DFT results

Ba5AlIr2O11 (No. 62); r2SCAN meta-GGA; n(O 2p) per atom summed over filled states: 5.1; mean energy of the filled oxygen 2p states measured from the valence band edge: -3.34 eV
AgNiCoF6 (C2/c); r2SCAN+U; n(Ag 4d) per atom summed over filled states: 9.9; mean energy of the filled silver 4d states measured from the valence band edge: -0.79 eV; n(Ni 3d) per atom summed over filled states: 8.1; mean energy of the filled nickel 3d states measured from the valence band edge: -2.86 eV; n(Co 3d) per atom summed over filled states: 6.7; mean energy of the filled cobalt 3d states measured from the valence band edge: -5.72 eV
Ag4Au2Sn (No. 12); r2SCAN meta-GGA; n(Sn 5p) per atom summed over filled states: 3.2; Sn 5p-band center vs. EF (occupied states): -3.63 eV
Ca3Mg2Al (P4/mmm); r2SCAN meta-GGA; n(Al 3p) per atom summed over filled states: 3.1; Al 3p-band center vs. EF (occupied states): -1.33 eV
C5H4LiNO3S (P-1); r2SCAN+rVV10; n(C 2p) per atom summed over filled states: 2.9; mean energy of the filled carbon 2p states measured from the valence band edge: -4.22 eV; n(O 2p) per atom summed over filled states: 4.9; mean energy of the filled oxygen 2p states measured from the valence band edge: -2.57 eV; n(N 2p) per atom summed over filled states: 3.7; mean energy of the filled nitrogen 2p states measured from the valence band edge: -3.04 eV
HfZr2Sn2 (P4/mbm); r2SCAN meta-GGA; n(Sn 5p) per atom summed over filled states: 2.9; Sn 5p-band center vs. EF (occupied states): -2.90 eV
TlAgTeBr6 (No. 149); r2SCAN+rVV10; n(Tl 6s) per atom summed over filled states: 2.0; mean energy of the filled thallium 6s states measured from the valence band edge: -3.86 eV; n(Tl 6p) per atom summed over filled states: 0.8; n(Ag 4d) per atom summed over filled states: 9.9; mean energy of the filled silver 4d states measured from the valence band edge: -2.11 eV; n(Te 5s) per atom summed over filled states: 2.0
chalcopyrite GaAs0.5P0.5; r2SCAN meta-GGA; n(Ga 4s) per atom summed over filled states: 1.0; mean energy of the filled gallium 4s states measured from the valence band edge: -7.11 eV; n(Ga 4p) per atom summed over filled states: 1.9; n(As 4s) per atom summed over filled states: 1.4; mean energy of the filled arsenic 4s states measured from the valence band edge: -10.91 eV; n(As 4p) per atom summed over filled states: 3.6
Li6VCl8 Suzuki phase; r2SCAN+U; n(V 3d) per atom summed over filled states: 3.7; mean energy of the filled vanadium 3d states measured from the valence band edge: -0.84 eV; n(Cl 3p) per atom summed over filled states: 5.7; mean energy of the filled chlorine 3p states measured from the valence band edge: -3.69 eV
Rb2ScGaBr6 (No. 148); r2SCAN+rVV10; n(Br 4p) per atom summed over filled states: 5.5; mean energy of the filled bromine 4p states measured from the valence band edge: -2.24 eV
Sc3Ag4Ge4 (No. 71); r2SCAN meta-GGA; n(Sc 3d) per atom summed over filled states: 1.8; Sc 3d-band center vs. EF (occupied states): -1.97 eV; n(Ag 4d) per atom summed over filled states: 9.7; Ag 4d-band center vs. EF (occupied states): -5.71 eV; n(Ge 4s) per atom summed over filled states: 1.5; Ge 4s-band center vs. EF (occupied states): -9.16 eV
BiCuZrS4 (Imma); r2SCAN meta-GGA; n(Bi 6s) per atom summed over filled states: 2.0; mean energy of the filled bismuth 6s states measured from the valence band edge: -10.18 eV; n(Bi 6p) per atom summed over filled states: 2.1; n(Cu 3d) per atom summed over filled states: 9.7; mean energy of the filled copper 3d states measured from the valence band edge: -1.51 eV; n(Zr 4d) per atom summed over filled states: 2.6
MnPdAu4 (No. 12); r2SCAN meta-GGA; n(Mn 3d) per atom summed over filled states: 5.4; Mn 3d-band center vs. EF (occupied states): -3.54 eV; n(Pd 4d) per atom summed over filled states: 9.5; Pd 4d-band center vs. EF (occupied states): -2.39 eV; n(Au 5d) per atom summed over filled states: 9.7; Au 5d-band center vs. EF (occupied states): -4.53 eV
Tl3ZrF7 (No. 160); r2SCAN meta-GGA; n(Tl 6s) per atom summed over filled states: 1.8; mean energy of the filled thallium 6s states measured from the valence band edge: -1.82 eV; n(Tl 6p) per atom summed over filled states: 0.4; mean energy of the filled thallium 6p states measured from the valence band edge: -2.90 eV; n(Zr 4d) per atom summed over filled states: 1.5; mean energy of the filled zirconium 4d states measured from the valence band edge: -3.90 eV
CoSn4Bi (C2/c); r2SCAN meta-GGA; n(Bi 6s) per atom summed over filled states: 1.9; Bi 6s-band center vs. EF (occupied states): -10.89 eV; n(Bi 6p) per atom summed over filled states: 3.0; Bi 6p-band center vs. EF (occupied states): -2.86 eV
MgMnGaO4 (No. 91); r2SCAN+U; n(Mn 3d) per atom summed over filled states: 4.9; mean energy of the filled manganese 3d states measured from the valence band edge: -3.87 eV; n(Ga 4s) per atom summed over filled states: 0.5; mean energy of the filled gallium 4s states measured from the valence band edge: -6.88 eV; n(Ga 4p) per atom summed over filled states: 0.7; mean energy of the filled gallium 4p states measured from the valence band edge: -4.82 eV